optB88-vdW//r2SCAN+rVV10 gives the reaction O-H* + Ti(NMe2)4 → O-Ti(NMe2)3* + HNMe2 (Ti(NMe2)4 = tetrakis(dimethylamido)titanium) on amorphous HfO<sub>2</sub> with 6.7×10¹⁴ OH/cm² (1.19 nm² cell) (remark: r2SCAN+rVV10 missed its lab check on barriers; one patch of a glass that a learned potential made; other bonds change too) a transition-state level, with the zero of energy at the separated reactants of -1.56 eV.

PBE0-D3(BJ) on r2SCAN+rVV10 geometries gives the reaction P=O + H2O → P(OH)-OH of one molecule with one P=O bond in phosphosilicate glass with one P to eight Si (modelled as Si32P4O74) (at one 1.45 Å bond picked for a low transition state, with the attacked P bonded to 4 O, and the double bond's O to 1 P) (remark: barely checked against measurements; the glass is a bond-switching model; probably about 0.2 eV too low, to judge by coupled cluster on molecules) a ΔE‡ (relative to the separated gas molecule and glass) of 0.84 eV and an E<sub>a</sub> (from the molecule's lowest state next to the bond) of 1.32 eV.

r2SCAN on r2SCAN+rVV10 geometries predicts that the reaction Si-O + HBr → Si-Br + H-O of one molecule with one Si-O bond in porous organosilica glass (SiCOH) with Me/Si = 2/3 (simulation cell: Si<sub>27</sub>C<sub>18</sub>O<sub>45</sub>H<sub>54</sub>) (at one 1.64 Å bond picked for a low transition state, with the attacked Si bonded to 3 O and 1 C, and the leaving O to 2 Si at an angle of 133° to the bond) (remark: barely checked against measurements; the glass is a bond-switching model; probably about 0.2 eV too low, to judge by coupled cluster on molecules) has a ΔE‡ (relative to the separated gas molecule and glass) of 1.07 eV and an E<sub>a</sub> (from the molecule's lowest state next to the bond) of 1.29 eV.

optB88-vdW//r2SCAN+rVV10 predicts that the reaction Ru(tmm)(CO)3 → Ru(tmm)(CO)2* + CO (Ru(tmm)(CO)3 = tricarbonyl(trimethylenemethane)ruthenium) at a full inhibitor layer of acetic acid (bound by AcOH + OH* → C2H3O2* + H2O; 5.4 per nm²) on amorphous Al<sub>2</sub>O<sub>3</sub> with 7.2×10¹⁴ OH/cm² (1.11 nm² cell) (remark: not checked against measurements; a higher saddle may lie on the way; a surface atom is drawn up, over an unknown barrier; an unconfirmed saddle; one patch of a glass that a learned potential made; the reference layer relaxed to a lower form; the slab has a lower form) has a transition-state level, with the zero of energy at the separated reactants of 2.29 eV, an energy barrier with respect to the adsorbed state of 2.99 eV and a shift of the transition-state energy by the inhibitor, inhibited less uninhibited surface, each at its best site of 1.72 eV.

r2SCAN+rVV10 gives the reaction MoCl5 → MoCl4* + Cl* at a full inhibitor layer of C6H6 (bound by C6H6 → C6H5* + ½ H2; 2.7 per nm²), less one molecule per cell, on W (110), bare (1.48 nm² cell) (remark: not checked against measurements; from a constrained structure, not a true saddle) a transition-state level, with the zero of energy at the separated reactants of -5.65 eV, an energy barrier with respect to the adsorbed state of 0.30 eV and a shift of the transition-state energy by the inhibitor, inhibited less uninhibited surface, each at its best site of 1.11 eV.

HSE06-D3(BJ)//r2SCAN+rVV10 with a ωB97M-V cluster correction gives the etch step (*O)SiF3 + HF(g) + NH3(g) → *OH + NH3(g) + SiF4(g) (HF breaking the last Si-O back bond, with NH3 as the proton's relay; once the site has reacted with 1 HF) on a-SiO<sub>2</sub> with 4.1 F atoms/nm² (at the Si that starts bonded to F at 1.56, F at 1.57, F at 1.57 and O at 1.61 Å, whose 1.61 Å bond breaks, 1.45 nm² cell) (remark: r2SCAN+rVV10 missed its lab check on barriers; a barrierless path may exist; a higher saddle may lie on the way; one patch of a glass that a learned potential made; one site of one small amorphous model; the saddle covers only a later part of the step; the surface is metastable, as it has a lower form) a transition-state energy minus the sum of the isolated reactant energies of -1.07 eV.

HSE06-D3(BJ)//r2SCAN+rVV10 predicts that the reaction [C2H3O2]* + Hf(NMe2)4 → NMe2* + [C2H3O2]Hf(NMe2)3 (Hf(NMe2)4 = tetrakis(dimethylamido)hafnium) at a full inhibitor layer of acetic acid (bound by AcOH + NH2* → C2H3O2* + NH3; 4.3 per nm²), less one molecule per cell, on amorphous Si3N4 with 4.3 NH2 and 4.3 NH per nm² (1.16 nm² cell) (remark: not checked against measurements; from a constrained structure, not a true saddle; its edge-sharing tetrahedra may be unusually reactive; one patch of a glass that a learned potential made; the slab has a lower form) has a transition-state level, with the zero of energy at the separated reactants of 0.46 eV and an energy barrier with respect to the adsorbed state of 1.53 eV.

r2SCAN+rVV10 gives the reaction Ru(EtCp)2 → C14H17Ru* + H* (by C-H scission; Ru(EtCp)2 = bis(ethylcyclopentadienyl)ruthenium) at a full inhibitor layer of hexamethyldisilazane (bound by SiMe3(NHSiMe3) → Si2C6H18N* + ½ H2; 1.9 per nm²) on Ru (0001), bare (1.57 nm² cell) (remark: not checked against measurements) a transition-state level, with the zero of energy at the separated reactants of 0.22 eV, an energy barrier with respect to the adsorbed state of 0.93 eV, a shift of the transition-state energy by the inhibitor, inhibited less uninhibited surface, each at its best site of 2.51 eV and a reaction energy with the products still adsorbed, referenced to the separated reactants of -0.21 eV.

optB88-vdW//r2SCAN+rVV10 gives the reaction AlMe3 → AlMe2* + Me* (AlMe3 = trimethylaluminium) on Mo (110), bare (1.12 nm² cell) (remark: r2SCAN+rVV10 missed its lab check on barriers; a lower path may exist) a transition-state level, with the zero of energy at the separated reactants of -1.73 eV.

r2SCAN+rVV10 gives the reaction [C6H6N]* + HfCl4 → Cl* + [C6H6N]HfCl3 at a full inhibitor layer of aniline (bound by aniline → C6H6N* + H*; 4.5 per nm²) on bare TiSi<sub>2</sub>(001) in the C54 phase (1.57 nm² cell) (remark: not checked against measurements; from a constrained structure, not a true saddle; the slab has a lower form) a transition-state level, with the zero of energy at the separated reactants of 1.07 eV and an energy barrier with respect to the adsorbed state of 1.50 eV.

HSE06-D3(BJ)//r2SCAN+rVV10 predicts that the reaction O-H* + Ru(EtCp)2 → O-Ru(EtCp)* + EtCpH (Ru(EtCp)2 = bis(ethylcyclopentadienyl)ruthenium) at a full inhibitor layer of pyridine (bound by pyridine + H* → C5H6N*; 1.4 per nm²) on amorphous TiO<sub>2</sub> with 4.1×10¹⁴ OH/cm² (1.46 nm² cell) (remark: not checked against measurements; one patch of a glass that a learned potential made; the reference layer relaxed to a lower form) has a transition-state level, with the zero of energy at the separated reactants of 1.53 eV, an energy barrier with respect to the adsorbed state of 2.66 eV, a shift of the transition-state energy by the inhibitor, inhibited less uninhibited surface, each at its best site of 1.19 eV, a reaction energy with the products still adsorbed, referenced to the separated reactants of 0.84 eV and a reaction energy including product desorption, relative to the separated reactants of 1.62 eV.

ωB97M-V//r2SCAN+rVV10 gives the reaction [C5H13O2Si]* + Hf(NMe2)4 → NMe2* + [C5H13O2Si]Hf(NMe2)3* (Hf(NMe2)4 = tetrakis(dimethylamido)hafnium) at a full inhibitor layer of trimethoxy(propyl)silane (bound by Si(nPr)(OMe)3 + H* → SiC5H13O2* + CH4O; 2.3 per nm²) on m-ZrO<sub>2</sub>(-111) hydroxylated with 4.5 bridging OH nm⁻² (1.33 nm² cell) (remark: not checked against measurements; from a constrained structure, not a true saddle) a transition-state level, with the zero of energy at the separated reactants of 2.89 eV and an energy barrier with respect to the adsorbed state of 3.64 eV.